Calculated properties

formula & space group & theory & energy separation between the two highest valence bands [eV] \\
\hline
rhombohedral P$_2$Se$_6$Zr & R3, #146 & r²SCAN+rVV10 & 0.23 \\